LDA predicts that ZrO2:Nd (Pca2₁, 6.25% cation-site substitution, 1.56% of O sites vacant for charge balance) ((111) film with εxx = εyy = -2% in the film plane, one Zr30Nd2O63 SQS supercell, homogeneous reversal via space group Pbcm, O atoms traversing the cation planes) (remark: not checked against measurements) has a barrier height for polarization switching of 117.5 meV per formula unit, an energy offset of the reversed-polarization state from the starting state, without dopant migration of 10.3 meV per formula unit and a Psp (half the switching charge along c) of 69.2 μC cm⁻².
r2SCAN gives Pca2₁ ZrO2 with Zn on 6.25% and W on 6.25% of the cation sites (σ = 0, Zr28Zn2W2O64 SQS (one configuration), homogeneous P reversal through Pbcm, O anions traversing the metal planes) (remark: not checked against measurements) a barrier height for polarization switching of 125.3 meV per formula unit, an energy offset of the reversed-polarization state from the starting state, without dopant migration of 3.1 meV per formula unit and a Psp (half the switching charge along c) of 71.2 μC cm⁻².
HSE06 on r²SCAN+rVV10 geometries predicts that Pca2₁ ZrO2 with Ge on 3.12% and Sn on 3.12% of the cation sites (zero external stress, one special quasi-random Zr30GeSnO64 cell, domain-wall-free switching with interchange of the spacer and polar layers) (remark: not checked against measurements; the band's highest image may be no saddle) has a barrier height for polarization switching of 24.5 meV per formula unit.
r²SCAN+rVV10 predicts that wurtzite AlN with Ca on 4.17% of the cation sites and Sn on 4.17% of the cation sites (stress-free, one quasi-random Al44Ca2Sn2N48 cell, uniform polarization reversal through the layered hexagonal structure) (remark: not checked against measurements) has a barrier height for polarization switching of 236.0 meV per formula unit, an energy offset of the reversed-polarization state from the starting state, without dopant migration of 4.0 meV per formula unit and a Psp (half the switching charge along c) of 130.9 μC cm⁻².
PBEsol predicts that wurtzite-structure GaN containing 16.7 at.% magnesium and 16.7 at.% silicon relative to total cations ((0001) film, in-plane biaxial strain 0%, a single quasi-random Ga32Mg8Si8N48 configuration, best (lowest) unconstrained path found for reversing P in 48 f.u.) (remark: not checked against measurements) has a barrier height for polarization switching of 93.9 meV per formula unit.
LDA predicts that Pca2₁ HfO2 with Y on 9.38% and V on 9.38% of the cation sites (σ = 0, Hf26Y3V3O64 SQS (one configuration), homogeneous P reversal through Pbcm, O anions traversing the metal planes) (remark: not checked against measurements) has a barrier height for polarization switching of 108.2 meV per formula unit, an energy offset of the reversed-polarization state from the starting state, without dopant migration of 9.9 meV per formula unit and a Psp (half the switching charge along c) of 76.8 μC cm⁻².
r²SCAN+rVV10 gives wurtzite-structure AlN containing 16.7 at.% gallium and 16.7 at.% lutetium relative to total cations (no applied stress, one quasirandom Al32Ga8Lu8N48 supercell, single-domain homogeneous reversal by way of the h-BN-type structure) (remark: not checked against measurements) a barrier height for polarization switching of 237.1 meV per formula unit, an energy offset of the reversed-polarization state from the starting state, without dopant migration of 0.5 meV per formula unit and a Psp (half the switching charge along c) of 122.8 μC cm⁻².
r²SCAN+rVV10 gives wurtzite ZnO with Y on 4.17% of the cation sites and compensating vacancies on 2.08% of the cation sites (stress-free, one quasi-random Zn45Y2O48 cell, uniform polarization reversal through the layered hexagonal structure) (remark: not checked against measurements; includes an atom's hop to another site) a barrier height for polarization switching of 111.0 meV per formula unit and an energy offset of the reversed-polarization state from the starting state, without dopant migration of 2.5 meV per formula unit.
LDA gives polar orthorhombic (Pca21) HfO2 with Ti on 12.5% of the cation sites ((001) film, in-plane biaxial strain +2%, a single quasi-random Hf28Ti4O64 configuration, best (lowest) unconstrained path found for reversing P in 32 f.u.) (remark: not checked against measurements; the path passes a structure below both polar states; its saddle is one of uniform reversal) a barrier height for polarization switching of 3.4 meV per formula unit.
LDA gives HfO2:Y (Pca2₁, 6.25% cation-site substitution, 1.56% of O sites vacant for charge balance) ((111) film, in-plane biaxial strain +3%, a single quasi-random Hf30Y2O63 configuration, best (lowest) unconstrained path found for reversing P in 32 f.u.) (remark: not checked against measurements) a barrier height for polarization switching of 18.8 meV per formula unit.
HSE06 on r²SCAN+rVV10 geometries gives HfO2:Nd (Pca2₁, 6.25% cation-site substitution, 1.56% of O sites vacant for charge balance) ((001) layer under equibiaxial strain of -2%, one Hf30Nd2O63 special quasi-random cell, domain-wall-free switching with interchange of spacer and polar sublayers) (remark: not checked against measurements) a barrier height for polarization switching of 67.0 meV per formula unit.
r2SCAN predicts that polar orthorhombic (Pca21) ZrO2 with La on 6.25% of the cation sites and compensating vacancies on 1.56% of the O sites ((001) film at 0% biaxial strain, one quasi-random Zr30La2O63 cell, lowest unconstrained path found for polarization reversal in 32 formula units) (remark: not checked against measurements) has a barrier height for polarization switching of 24.9 meV per formula unit.
LDA gives wurtzite-structure AlN containing 8.33 at.% calcium and 8.33 at.% hafnium relative to total cations ((0001) film, in-plane biaxial strain 0%, a single quasi-random Al40Ca4Hf4N48 configuration, best (lowest) unconstrained path found for reversing P in 48 f.u.) (remark: not checked against measurements) a barrier height for polarization switching of 74.0 meV per formula unit.
r2SCAN gives wurtzite-structure Al0.75Sc0.25N containing 2.08 at.% calcium and 2.08 at.% silicon relative to total cations (no applied stress, one quasirandom Al34Sc12SiCaN48 supercell, single-domain homogeneous reversal by way of the h-BN-type structure) (remark: not checked against measurements) a barrier height for polarization switching of 141.0 meV per formula unit, an energy offset of the reversed-polarization state from the starting state, without dopant migration of 11.8 meV per formula unit and a Psp (half the switching charge along c) of 117.6 μC cm⁻².
r2SCAN predicts that polar orthorhombic (Pca21) ZrO2 with Ce on 12.5% of the cation sites ((111) film with εxx = εyy = 0% in the film plane, one Zr28Ce4O64 SQS supercell, homogeneous reversal via space group Pbcm, O atoms traversing the cation planes) (remark: not checked against measurements) has a barrier height for polarization switching of 144.7 meV per formula unit, an energy offset of the reversed-polarization state from the starting state, without dopant migration of -0.2 meV per formula unit and a Psp (half the switching charge along c) of 72.1 μC cm⁻².
PBEsol predicts that wurtzite-structure AlN containing 12.5 at.% magnesium and 12.5 at.% germanium relative to total cations (zero pressure, single Al36Mg6Ge6N48 SQS realization, lowest switching path found with all atoms free to move independently, 48 f.u.) (remark: not checked against measurements) has a barrier height for polarization switching of 78.5 meV per formula unit.